Simulation summary

| Formula | Symmetry | System | Functional | Remark | Electron affinity (EA) [eV] | expt. |
|---|---|---|---|---|---|---|
| ordered GeS0.5Se0.5 | #11 | 2D sheet, 4 monolayers | LDA | - | 3.91 | - |
| Al1 O3 Sc1 | #161 | (11-20) surface, thickness t = 5.1 Å | PBEsol | - | 2.89 | - |
| AlBAs2 | R3m | (11-20) surface, 16.7 Å film | PBE | - | 4.38 | - |
| O5 Ta2 | #59 | (010) surface, thickness t = 19.5 Å | PBEsol | - | 4.63 | O5 Ta2 (phase not stated): electron affinity = 3.3 eV |
| PbSbAsO6 | P312 | (11-20) surface, 10.4 Å film | r2SCAN | - | 4.66 | - |
| Lu1 N3 Sc2 | #71 | (010) surface, thickness t = 9.2 Å | PBE | - | 3.21 | - |
| Al1 In1 O3 | #161 | (11-20) surface, thickness t = 5.2 Å | HSE06@PBE | - | 4.48 | - |
| Mg1 O3 Zn2 | - | (010) slab, parent-cubic {110} orientation, with a thickness of about 15 Å | LDA | - | 5.07 | - |
| Sb2 Sn1 Te4 | #166 | 2D sheet, 2 monolayers | rev-vdW-DF2 | - | 4.50 | - |
| ordered In0.5Ga0.5N | #160 | (11-20) surface, thickness t = 8.5 Å | HSE06@PBE | - | 4.63 | - |
| In1 N3 Sc2 | #139 | (110) surface, thickness t = 6.7 Å | vdW-DF-cx | - | 2.79 | - |
| Mo3S4Se2 | - | neutral S vacancy (site 2 of 4) in a sheet, 27-atom cell | HSE06@PBE | - | 4.11 | - |
| Bi1 Sb2 Sc1 Se2 Te4 | - | 2D sheet | PBE | doubtful | 4.57 | - |
| zinc-blende BP | #216 | (110) surface, thickness t = 16.0 Å | PBE | - | 5.10 | - |
| ordered Cd0.5Zn0.5Se | #8 | (010) surface, thickness t = 10.3 Å | PBEsol | - | 4.16 | - |
| Na1 Sb1 Zn1 | #129 | (100) surface, thickness t = 4.5 Å | PBE | - | 3.05 | - |
| P2 Zn1 | - | (001) slab, with a thickness of about 14 Å | AM05 | - | 3.19 | - |
| As2 B1 In1 | #160 | (11-20) surface, thickness t = 7.6 Å | LDA | - | 4.48 | - |
| ordered Sc0.5In0.5N | #166 | (11-20) surface, thickness t = 6.5 Å | r2SCAN | - | 4.17 | - |
| Cs2NaInCl6 | Fm-3m | (110) surface, 7.4 Å film | PBEsol | - | 3.60 | - |
| B1 Sb1 | #216 | (110) surface, thickness t = 3.7 Å | HSE03 | - | 3.91 | - |
| GeSb2SeTe3 | R3m | sheet, 1 layer | LDA | doubtful | 4.28 | - |
| zinc-blende AlP | F-43m | (110) surface, 9.7 Å film | MS2 | - | 4.64 | - |
| NaBiS2 | R-3m | (11-20) surface, 6.1 Å film | HSE06 | - | 3.90 | - |
| w-BN | - | (11-20) surface, thickness t = 6.4 Å | PBE | - | 2.73 | BN (cubic, F-43m): electron affinity = -0.3 eV |
| Ga1 In1 O3 | #148 | (0001) surface, thickness t = 18.8 Å | HSE06@PBE | - | 4.23 | - |
| InGaS3 | R3c | (11-20) surface, 6.4 Å film | r2SCAN | - | 4.90 | - |
| ordered Sn0.5Si0.5O2 | - | (100) slab, around 9 Å in thickness, indices relative to the ordered structure's axes, outermost O exchanged for S | PBE | - | 6.13 | - |
| wurtzite Si0.5Ge0.5 | - | (10-10) surface, film thickness: 6.8 Å, termination: H | optB88-vdW | - | 3.63 | - |
| K1 S2 Y1 | #166 | (11-20) surface, thickness t = 4.0 Å | PBE | - | 2.30 | - |
| MgZnTe2 | R3m | (11-20) surface, 4.4 Å film | PBEsol | - | 3.07 | - |
| ordered InAs0.5Sb0.5 | #160 | (11-20) surface, thickness t = 8.9 Å | PBEsol | - | 3.97 | - |